DFT results

crystal  space group  functional  electronic DOS in a window of about ±0.4 eV centered on the Fermi energy [states/eV per atom]
ScHfAl4  F-43m  BEEF-vdW  0.409